| Compound | Case | Theory | Remark | Common logarithm of the net per-site reaction rate in s⁻¹ at 150 °C, competition from other reactions ignored | Common logarithm of the net per-site reaction rate in s⁻¹ at 250 °C, competition from other reactions ignored | Common logarithm of the net per-site reaction rate in s⁻¹ at 350 °C, competition from other reactions ignored |
|---|---|---|---|---|---|---|
| Mo(110) surface covered by half a monolayer of oxygen on triply coordinated sites in a (2×1) pattern | reaction Ru(EtCp)2 → C14H17Ru* + H* (by C-H scission, on the surface's metal atoms; Ru(EtCp)2 = bis(ethylcyclopentadienyl)ruthenium) at a full inhibitor layer of aniline (bound by aniline → C6H6N* + ½ H2; 3.9 per nm²), less one molecule per cell,, 1.82 nm² cell, gas at 10 Pa | transition-state theory on optB88-vdW//r2SCAN+rVV10 | not checked against measurements; assumes that the H is carried off; with estimated vibrations | -7.2 | -6.0 | -5.2 |